Simulation summary

LAK ΔSCF on r²SCAN geometries predicts that a Zn atom (neighbours O at 1.97, 2.00, 2.08, 2.12 and 2.19 Å; nearest metal Zn at 2.91 Å) in a-In-Zn-O (cation ratio In:Zn = 2:1) (undefected host, quenched structure no. 5) (remark: not checked against measurements; a learned potential made the glass) has a Zn 2p binding energy relative to the average for zinc in the defect-free film of 0.17 eV.
GGA-PBEsol gives polar orthorhombic (Pca21) HfO2 with Lu on 6.25% of the cation sites and compensating vacancies on 1.56% of the O sites ((111) film at -2% biaxial strain, one quasi-random Hf30Lu2O63 cell, uniform polarization reversal with the polar and spacer layers swapping roles) (remark: the same calculation in r2SCAN+rVV10 missed its lab check; real films switch at far lower fields) an intrinsic switching field from the maximum slope of the energy path, forward of 12.4 MV/cm and an intrinsic coercive field for backward switching, from the steepest slope of the energy path of 10.6 MV/cm.
PBEsol on HSE06 geometries predicts that an O vacancy with added 2 H (charge +2; 2.4 Å into the β-Ga2O3 from the interface; nearest its centre are Ga at 1.4 Å, H at 1.5 Å and O at 1.7 Å) in a stack of a-Al2O3/(-201) β-Ga2O3 heterostructure (remark: atoms' shifts narrowly missed their lab check; one small model of the interface; the glass has partly ordered) has an initial-state O 1s XPS shift produced by the defect at a single atomic site 4.1 Å from its center of 0.60 eV, an initial-state Ga 2p XPS shift produced by the defect at a single atomic site 4.1 Å from its center of 0.89 eV, an initial-state Ga 2p XPS shift produced by the defect at a single atomic site 4.9 Å from its center of 0.77 eV and an initial-state Ga 2p XPS shift produced by the defect at a single atomic site 5.0 Å from its center of 0.76 eV.
rev-vdW-DF2 predicts that the reaction SiHCl3* → SiCl3* + H* on Ni/Si-terminated NiSi(111) precovered with 1.9 Me-amd per nm² (1.54 nm² cell, Me-amd: N,N'-dimethylacetamidinate) (remark: the layer rearranges into a higher form than its reference, and a lower one may exist; the search may have missed a lower arrangement of the layer) has a Si-H bond length in the transition state (breaking bond) of 1.55 Å, a TS imaginary mode frequency with a frozen slab (absolute value) of 94 cm-1, a Bader charge on the adsorbate in the transition state (net) of -0.25 e and a zero-point vibrational energy correction to the forward reaction barrier of -0.05 eV.